DFT results

cubic Ir7W (Fm-3m)
functional: r²SCAN
B_0: 377 GPa

tetragonal Pd6CaNa (P4/mmm)
functional: r²SCAN
E_form: -0.27 eV/atom

rhombohedral TlSi9 (R-3m), no spin
functional: r2SCAN+rVV10
mass per unit volume: 3.58 g/cm^3
E_coh: 4.52 eV/atom
N(E_F): 0.051 per eV per atom

orthorhombic Cu7PbCa8F32 (Cmmm)
functional: r2SCAN+U
theoretical band gap: 2.37 eV

monoclinic HfY2CaSe6 (C2/m), no spin
functional: r2SCAN+rVV10
mass per unit volume: 5.16 g/cm^3
E_coh: 5.39 eV/atom

trigonal Au2LuCsSb2 (P-3m1)
functional: r²SCAN
volume per atom: 30.1 Å^3/atom

tetragonal MgLa2O4 (P4/nmm)
functional: HSE
theoretical band gap: 4.74 eV

cubic Sn2K2O3, (201) surface plane
functional: r²SCAN
remark: on (201), with the saddle 1.14 eV below the gas
NH3 dissociation barrier starting from the gas-phase molecule at the r2SCAN level: 0.00 eV

Sn3SbI5Cl4 (P-1)
functional: HSE06+D3
volume per atom: 36.5 Å^3/atom

rhombohedral BiNa2SbO6 (R3)
functional: r²SCAN
volume per atom: 13.6 Å^3/atom

hexagonal Ni2NaSbAs2 (P63/mmc), (0001) surface plane, slab: large
functional: r²SCAN
E_ad of H using r²SCAN: 0.00 eV

trigonal Ga4In10Se21 (P31c)
functional: r2SCAN+rVV10
mass per unit volume: 5.41 g/cm^3
signed distance to the hull of all other phases (positive above): 19 meV per atom
E_coh: 3.39 eV/atom

monoclinic RuBiS (Pc)
functional: HSE
theoretical band gap: 1.09 eV

tetragonal TiCrLiO4 (P4122), neutral O vacancy (V_O)
functional: r2SCAN+U
change in total cell magnetization due to one vacancy: 0.00 μ_B

orthorhombic LuLaO3 (Ibca)
functional: HSE
magnetization M: 0.00 μB per atom

pyrite-type RhTe2, (100) surface plane
functional: RPBE
RPBE ΔE_ads(*H): -0.05 eV